the Mn-Pt-Cu compound Mn₂Pt₅Cu (I4/mmm) was studied in r2SCAN meta-GGA, where its imaginary dielectric function ε_2 (interband only) at 0.5 eV equals 75, its imaginary dielectric function ε_2 (interband only) at 0.75 eV equals 44, its imaginary dielectric function ε_2 (interband only) at 1 eV equals 29, its imaginary dielectric function ε_2 (interband only) at 1.25 eV equals 24, its imaginary dielectric function ε_2 (interband only) at 1.5 eV equals 25 and its imaginary dielectric function ε_2 (interband only) at 2 eV equals 28. ordered Rb₀.₅Na₀.₅Hg₂ (P6/mmm) was studied in r2SCAN meta-GGA, where its imaginary dielectric function ε_2 (interband only) at 0.5 eV equals 1.8, its imaginary dielectric function ε_2 (interband only) at 0.75 eV equals 1.1, its imaginary dielectric function ε_2 (interband only) at 1 eV equals 0.87, its imaginary dielectric function ε_2 (interband only) at 1.25 eV equals 6.1, its imaginary dielectric function ε_2 (interband only) at 1.5 eV equals 17 and its imaginary dielectric function ε_2 (interband only) at 2 eV equals 11. Within r2SCAN meta-GGA, BaCu3Zn (P21/m) is found to have an imaginary dielectric function ε_2 (interband only) at 0.5 eV of 36, an imaginary dielectric function ε_2 (interband only) at 0.75 eV of 39, an imaginary dielectric function ε_2 (interband only) at 1 eV of 30, an imaginary dielectric function ε_2 (interband only) at 1.25 eV of 29, an imaginary dielectric function ε_2 (interband only) at 1.5 eV of 26 and an imaginary dielectric function ε_2 (interband only) at 2 eV of 13. Within r2SCAN+rVV10, La₄As₃Se (Pmmm) is found to have an imaginary dielectric function ε_2 (interband only) at 3 eV of 7.0 and an imaginary dielectric function ε_2 (interband only) at 5 eV of 7.5. Within r2SCAN meta-GGA, Sc3Sn2 (P4/mbm) is found to have an imaginary dielectric function ε_2 (interband only) at 0.5 eV of 40, an imaginary dielectric function ε_2 (interband only) at 0.75 eV of 36, an imaginary dielectric function ε_2 (interband only) at 1 eV of 23, an imaginary dielectric function ε_2 (interband only) at 1.25 eV of 14, an imaginary dielectric function ε_2 (interband only) at 1.5 eV of 15 and an imaginary dielectric function ε_2 (interband only) at 2 eV of 15. Within r2SCAN meta-GGA, MnRhS₄ (manganese rhodium sulfide) (P2₁/c) is found to have an imaginary dielectric function ε_2 (interband only) at 0.5 eV of 0.51, an imaginary dielectric function ε_2 (interband only) at 0.75 eV of 2.0, an imaginary dielectric function ε_2 (interband only) at 1 eV of 10, an imaginary dielectric function ε_2 (interband only) at 1.25 eV of 19, an imaginary dielectric function ε_2 (interband only) at 1.5 eV of 25 and an imaginary dielectric function ε_2 (interband only) at 2 eV of 19. the Cr-Co-Ni compound CrCo₄Ni (P4/mmm) was studied in r2SCAN meta-GGA, where its imaginary dielectric function ε_2 (interband only) at 0.5 eV equals 90, its imaginary dielectric function ε_2 (interband only) at 0.75 eV equals 88, its imaginary dielectric function ε_2 (interband only) at 1 eV equals 59, its imaginary dielectric function ε_2 (interband only) at 1.25 eV equals 43, its imaginary dielectric function ε_2 (interband only) at 1.5 eV equals 36 and its imaginary dielectric function ε_2 (interband only) at 2 eV equals 28. the Ta-Zn compound Ta₄Zn₅ (I4/mmm) was studied in r2SCAN meta-GGA, where its imaginary dielectric function ε_2 (interband only) at 0.5 eV equals 27, its imaginary dielectric function ε_2 (interband only) at 0.75 eV equals 20, its imaginary dielectric function ε_2 (interband only) at 1 eV equals 27, its imaginary dielectric function ε_2 (interband only) at 1.25 eV equals 26, its imaginary dielectric function ε_2 (interband only) at 1.5 eV equals 23 and its imaginary dielectric function ε_2 (interband only) at 2 eV equals 18.